Calculated properties

With r²SCAN, we obtain for LiNbO3-type LiOsO3 an avg. Bader vol. (Li) of 2.9 Å³, an avg. Bader vol. (Os) of 10.6 Å³ and an avg. Bader vol. (O) of 11.8 Å³.
With r²SCAN, we obtain for rhombohedral Pd6PtSn12 (R-3, no. 148) an avg. Bader vol. (Pd) of 22.6 Å³, an avg. Bader vol. (Pt) of 27.1 Å³ and an avg. Bader vol. (Sn) of 23.9 Å³.
With r²SCAN, we obtain for Cr3Ni5 (Cmmm) an avg. Bader vol. (Cr) of 10.3 Å³ and an avg. Bader vol. (Ni) of 12.0 Å³.
With r²SCAN+rVV10, we obtain for rhombohedral Cs4MgCl6 (R-3c, no. 167) an avg. Bader vol. (Cs) of 37.7 Å³, an avg. Bader vol. (Mg) of 5.7 Å³ and an avg. Bader vol. (Cl) of 34.0 Å³.
With r²SCAN, we obtain for RbK2CuF8 (P2/m) an avg. Bader vol. (Rb) of 26.2 Å³, an avg. Bader vol. (K) of 17.9 Å³, an avg. Bader vol. (Cu) of 6.4 Å³ and an avg. Bader vol. (F) of 15.0 Å³.
With r²SCAN, we obtain for tetragonal Ba2Ir2Ga5 (P4/mmm, no. 123) an avg. Bader vol. (Ba) of 30.0 Å³, an avg. Bader vol. (Ir) of 30.8 Å³ and an avg. Bader vol. (Ga) of 22.5 Å³.
Calculations on monoclinic C4H6N8O8 (P2_1, no. 4) with r²SCAN+rVV10 yield an avg. Bader vol. (C) of 6.3 Å³, an avg. Bader vol. (H) of 5.0 Å³, an avg. Bader vol. (O) of 15.3 Å³ and an avg. Bader vol. (N) of 7.6 Å³.
Calculations on tetragonal MgTa2Ni9 (P4/mmm, no. 123) with r²SCAN yield an avg. Bader vol. (Mg) of 4.9 Å³, an avg. Bader vol. (Ta) of 12.3 Å³ and an avg. Bader vol. (Ni) of 12.6 Å³.
With r²SCAN+rVV10, we obtain for orthorhombic Ge2O3(SO4) (Pmn2_1, no. 31) an avg. Bader vol. (Ge) of 7.7 Å³, an avg. Bader vol. (S) of 3.9 Å³ and an avg. Bader vol. (O) of 16.7 Å³.
With r²SCAN, we obtain for antiperovskite Fe3PtN an avg. Bader vol. (Fe) of 9.4 Å³, an avg. Bader vol. (Pt) of 20.1 Å³ and an avg. Bader vol. (N) of 8.5 Å³.
With r²SCAN, we obtain for monoclinic SrCoZn11 (C2/m, no. 12) an avg. Bader vol. (Sr) of 17.7 Å³, an avg. Bader vol. (Co) of 14.2 Å³ and an avg. Bader vol. (Zn) of 15.5 Å³.
Calculations on orthorhombic RbLaCl4 (Pnma, no. 62) with r²SCAN+rVV10 yield an avg. Bader vol. (Rb) of 26.7 Å³, an avg. Bader vol. (La) of 19.8 Å³ and an avg. Bader vol. (Cl) of 29.3 Å³.
With r²SCAN+rVV10, we obtain for monoclinic K3Bi2PuSe6 (C2/m, no. 12) an avg. Bader vol. (K) of 21.5 Å³, an avg. Bader vol. (Bi) of 23.9 Å³, an avg. Bader vol. (Pu) of 22.1 Å³ and an avg. Bader vol. (Se) of 37.7 Å³.
Calculations on monoclinic Rb2Pd2NpSe4 (C2/m, no. 12) with r²SCAN+rVV10 yield an avg. Bader vol. (Rb) of 27.5 Å³, an avg. Bader vol. (Pd) of 19.6 Å³, an avg. Bader vol. (Np) of 20.2 Å³ and an avg. Bader vol. (Se) of 31.5 Å³.
Calculations on CaY4Se5 (R-3m) with r²SCAN yield an avg. Bader vol. (Ca) of 13.7 Å³, an avg. Bader vol. (Y) of 16.3 Å³ and an avg. Bader vol. (Se) of 32.8 Å³.
Calculations on Fe4Ni15Cu (P4/mmm) with r²SCAN yield an avg. Bader vol. (Fe) of 10.1 Å³, an avg. Bader vol. (Ni) of 11.0 Å³ and an avg. Bader vol. (Cu) of 10.6 Å³.